Calculated properties

According to r2SCAN, Sc2Mn2CoAl (space group C2/m) has an electronic DOS in a window of about ±0.4 eV centered on the Fermi energy of 0.940 states/eV per atom, a spin polarization around the Fermi energy of -23.61 % and a largest local spin magnetic moment μ_spin of 2.547 μB.

At the PBEsol level, tetragonal AlBi4InSr2 (space group #123) (1/1 SL) (remark: doubtful: the k-mesh, or the interpolation on it, may be too coarse) shows an electronic DOS in a window of about ±0.4 eV centered on the Fermi energy of 0.493 states/eV per atom.

At the LDA level, tetragonal Cu6InSn (space group #123) (1/1 SL) shows an electronic DOS in a window of about ±0.4 eV centered on the Fermi energy of 0.283 states/eV per atom.

At the SOGGA level, tetragonal GeP (space group I4mm) shows an electronic DOS in a window of about ±0.4 eV centered on the Fermi energy of 0.206 states/eV per atom.